| Crystal | Case | Method | Remark | mid-film electric displacement [μC cm⁻²] |
|---|---|---|---|---|
| tetragonal KNbO3(001) thin film (space group P4mm) with vanadium (001) top and bottom electrodes shorted together | 17 cation planes thick, ending in NbO2, bcc V strained to fit the film, abrupt single-domain model | r2SCAN+rVV10 | not checked against measurements; the electrode is strained by up to 5.8%; sensitive to spin; carriers spilled into the film in r2SCAN+rVV10, so barriers and fields reflect a pinned band edge, not the interface | 27.6 |
| w-ZnO(0001) capacitor (Al(111) electrodes, shorted, V = 0) | 8 cation planes thick, fcc Al strained to fit the film, single domain | r2SCAN+rVV10 | not checked against measurements; an electrode reconstructed; an interface reacted; sensitive to the k-mesh; carriers spilled into the film in r2SCAN+rVV10, so barriers and fields reflect a pinned band edge, not the interface | 85.8 |
| a shorted capacitor of tetragonal (P4mm) KNbO3 (001) between Al(001) electrodes | 16 cation planes thick, ending in NbO2 below and KO above, fcc Al strained to fit the film, abrupt single-domain model, polarized away from the top interface | r2SCAN+rVV10 | not checked against measurements; an electrode reconstructed; sensitive to the k-mesh; carriers spilled into the film in r2SCAN+rVV10, so barriers and fields reflect a pinned band edge, not the interface | 27.7 |